Task: estimate the r²SCAN result for magnesium-site indium (In(Mg)) in MgPt₂Al (I4/mmm, No. 139) (1 in 8).
Answer: substitution energy 1.52 eV

Task: estimate the WC result for nickel-site gallium (Ga(Ni)) in Ba₃NiO₄ (R3̄c, No. 167) (1 in 4) (remark: doubtful: it includes the strain energy of another functional's geometry).
Answer: substitution energy -1.32 eV

Task: estimate the MACE-MPA-0 (machine-learned potential) result for molybdenum-site hafnium (Hf(Mo)) (site 1 of 2) in molybdenum mononitride (MoN) (P31c, No. 159) (1 in 24).
Answer: substitution energy -1.77 eV

Task: estimate the PBEsol result for arsenic-site selenium (Se(As)) (4-fold site) in KCd₂Zn₂As₃ (R3̄m, No. 166) (1 in 12) (remark: doubtful).
Answer: substitution energy -0.37 eV

Task: estimate the PET-OMat-S (machine-learned potential) result for niobium-site zirconium (Zr(Nb)) in NbIr (P4/mmm, No. 123) (1 in 16).
Answer: substitution energy -0.42 eV

Task: estimate the MACE-MPA-0 (machine-learned potential) result for yttrium-site lutetium (Lu(Y)) (6-fold site) in Y₃CuO₆ (P1̄, No. 2) (1 in 9).
Answer: substitution energy -0.33 eV

Task: estimate the PET-OMat-S (machine-learned potential) result for titanium-site zirconium (Zr(Ti)) in perovskite calcium titanate (Pnma, No. 62) (1 in 8).
Answer: substitution energy -0.63 eV

Task: estimate the r²SCAN result for selenium-site iodine (I(Se)) in Cd₃SeTe₂ (Cc, No. 9) (1 in 6) (remark: doubtful).
Answer: substitution energy 1.30 eV

Task: estimate the r²SCAN result for cobalt-site rhodium (Rh(Co)) in Heusler TiCo₂Al (1 in 16).
Answer: substitution energy -0.95 eV

Q: What does PBEsol give for bismuth-site hafnium (Hf(Bi)) in SrBi₂O₆ (P3̄1m, No. 162) (1 in 6)?
A: The substitution energy is -5.55 eV.

Task: estimate the LDA result for iron-site palladium (Pd(Fe)) (12-fold site) in epsilon-Fe₅Al₈ (1 in 10).
Answer: substitution energy -0.40 eV

Task: estimate the SOGGA result for arsenic-site antimony (Sb(As)) in YPdAs (P4/nmm, No. 129) (1 in 8).
Answer: substitution energy 0.52 eV